Within r²SCAN+rVV10, 1.3 nm⁻² HCl adsorbed on β-Si3N4(0001) with 6.0 nm⁻² OH and 6.0 nm⁻² NH (1.50 nm² cell) (remark: a rebuilt layer, which a real surface needn't reach; from a provisional projection; the starting surface has a lower form) is found to have an average Si-N back-bond ICOHP before surface modification (bonds that stay intact, surface Si that receives 1 added Cl) of -8.43 eV and a final-state average ICOHP of the unbroken back bonds to N of surface Si atoms having 1 added Cl neighbors of -8.23 eV.